DFT results

When B and Y on each other's sites in YB4 in P4/mbm (charge: 0) is calculated with r2SCAN meta-GGA (remark: ends as another defect, in which an exchanged atom lies far from the site that it was given), the energy to exchange two nearby atoms is 10.53 eV. We ran r²SCAN with HSE06 band edges on Si on P's site in β-CdP2 in P43212 (site 8b at 0.19 0.71 0.43) and found that its emission width at 300 K (electron capture at charge 0) is 0.23 eV. We ran r²SCAN+rVV10 on ZnSeO$_3$ in C2/m and found that its calculated layer band gap is 4.37 eV and its calculated layer least direct gap is 4.51 eV. When interstitial Al in chalcopyrite AgAlS2 in I-42d is calculated with r²SCAN with HSE06 band edges, the transition level above valence band (0/-1) is 2.55 eV and the transition level below conduction band (0/-1) is 0.61 eV. When a cubic spinel Ge$_3$N$_4$(110) slab (outermost layer half a layer of N, subsurface half a layer of Ge, half a layer of N and Ge$_2$N$_2$) is calculated with r2SCAN meta-GGA, the outer atoms move out from slab middle (N) is 0.08 Å. When an arsenic dopant on a sulfur site in NdPS in Pnma (4c (0.48, 0.25, 0.69)) is calculated with r²SCAN with HSE06 band edges, the unpaired electrons (charge +1) is 0.00, the unpaired electrons (charge 0) is 1 and the unpaired electrons (charge -1) is 0.00. We ran r²SCAN with HSE06 band edges on a hydrogen interstitial defect in RbSmO$_2$ (rubidium samarium oxide) in R$\bar{3}$m (under the most favorable growth conditions for the defect) and found that its formation energy with Fermi level at valence band top (charge +1) is -1.57 eV and its formation energy with Fermi level at valence band top (charge -1) is 5.49 eV. When an aluminum dopant on a silicon site neighboring a carbon dopant on a silicon site in beta-Si$_3$N$_4$ is calculated with HSE06 hybrid DFT (remark: the host may rearrange around Al_Si–C_Si(+1); shallow levels aren't counted), the highest stable charge is 1 e. We ran r2SCAN meta-GGA on the (10$\bar{1}$1) surface of Ta$_6$Zn$_7$ intermetallic in R$\bar{3}$m (outermost layer half a layer of Ta, subsurface Ta and Zn) and found that its work function is 4.08 eV. When the (101) surface of Y3Ir2 in I4/mcm (ending in Ir over YIr) is calculated with r2SCAN meta-GGA, the work function is 3.28 eV. When a beta-ReCl$_4$(001) slab in P2/c (outermost layer Cl, subsurface Cl and Cl, from the bulk band edges) is calculated with HSE06 hybrid DFT, the ionization energy is 7.61 eV. When LiSnBr$_3$ (lithium tin bromide) in Cmc2$_1$ is calculated with HSE06 hybrid DFT, the calculated layer band gap is 4.05 eV.